Calculated properties

formula, case, functional, remark, result
clean (110) surface of tungsten, "reaction SiH3(NiPr2) → SiH2(NiPr2)* + H* (SiH3(NiPr2) = (diisopropylamino)silane) at a full inhibitor layer of butanethiol (bound by BuSH → C4H9* + S* + ½ H2; 2.7 per nm²), 1.48 nm² supercell, gas pressure 10 Pa", transition-state theory on optB88-vdW//r2SCAN+rVV10, "not checked against measurements; a higher saddle may lie on the way; the inhibitors move aside, over an unknown barrier; with estimated vibrations", "log₁₀ of the net reaction rate per surface site (s⁻¹) at 150 °C, side reactions ignored 4.3; log₁₀ of the net reaction rate per surface site (s⁻¹) at 250 °C, side reactions ignored 4.3; log₁₀ of the net reaction rate per surface site (s⁻¹) at 350 °C, side reactions ignored 4.3"
amorphous SiO2 with 4.1 OH per nm², "reaction O-H* + Hf(NMe2)4 → O-Hf(NMe2)3* + HNMe2 (Hf(NMe2)4 = tetrakis(dimethylamido)hafnium) at a full inhibitor layer of 1,2,4-triazole (bound by triazole + OH* → C2H2N3* + H2O; 3.4 per nm²), less one molecule per cell,, 1.45 nm² cell, gas at 10 Pa", transition-state theory on ωB97M-V//r2SCAN+rVV10, "not checked against measurements; from a constrained structure, not a true saddle; one patch of a glass that a learned potential made; the slab has a lower form; with estimated vibrations", "log₁₀ of the net reaction rate per surface site (s⁻¹) at 150 °C, side reactions ignored 4.1; log₁₀ of the net reaction rate per surface site (s⁻¹) at 250 °C, side reactions ignored 4.1; log₁₀ of the net reaction rate per surface site (s⁻¹) at 350 °C, side reactions ignored 4.0"
bare Ru(0001), "reaction [C2H5S]* + Hf(NMe2)4 → NMe2* + [C2H5S]Hf(NMe2)3 (Hf(NMe2)4 = tetrakis(dimethylamido)hafnium) at a full inhibitor layer of ethanethiol (bound by EtSH → C2H5S* + ½ H2; 6.3 per nm²), less one molecule per cell,, 1.57 nm² cell, gas at 10 Pa", transition-state theory on r2SCAN+rVV10, "not checked against measurements; from a constrained structure, not a true saddle; the final products' energy is unknown; with estimated vibrations", "log₁₀ of the net reaction rate per surface site (s⁻¹) at 150 °C, side reactions ignored -37.4; log₁₀ of the net reaction rate per surface site (s⁻¹) at 250 °C, side reactions ignored -31.5; log₁₀ of the net reaction rate per surface site (s⁻¹) at 350 °C, side reactions ignored -27.5"
"OH- and NH-terminated β-Si3N4(0001) (6.0 OH/nm², 6.0 NH/nm²)", "reaction O-H* + Ru(acac)3 → O-Ru(acac)2* + Hacac (Ru(acac)3 = tris(acetylacetonato)ruthenium), 1.50 nm² supercell, gas pressure 10 Pa", transition-state theory on optB88-vdW//r2SCAN+rVV10, "r2SCAN+rVV10 missed its lab check on sticking probabilities; a lower, reacted state exists; the saddle covers only part of the step; the slab has a lower form", "log₁₀ of the net reaction rate per surface site (s⁻¹) at 150 °C, side reactions ignored -2.9; log₁₀ of the net reaction rate per surface site (s⁻¹) at 250 °C, side reactions ignored -3.1; log₁₀ of the net reaction rate per surface site (s⁻¹) at 350 °C, side reactions ignored -3.3; log₁₀ of the net reaction rate per surface site (s⁻¹) at 450 °C, side reactions ignored -3.4"
amorphous HfO2 surface bearing 6.7 OH groups per nm², "reaction [C5H13O2Si]* + Ru(tmm)(CO)3 → [C5H13O2Si]Ru(tmm)(CO)2* + CO (Ru(tmm)(CO)3 = tricarbonyl(trimethylenemethane)ruthenium) at a full inhibitor layer of trimethoxy(propyl)silane (bound by Si(nPr)(OMe)3 + H* → SiC5H13O2* + CH4O; 2.5 per nm²), 1.19 nm² supercell, gas pressure 10 Pa", transition-state theory on ωB97M-V//r2SCAN+rVV10, not checked against measurements; one patch of a glass that a learned potential made; with estimated vibrations, "log₁₀ of the net reaction rate per surface site (s⁻¹) at 150 °C, side reactions ignored -14.1; log₁₀ of the net reaction rate per surface site (s⁻¹) at 250 °C, side reactions ignored -11.5; log₁₀ of the net reaction rate per surface site (s⁻¹) at 350 °C, side reactions ignored -9.7"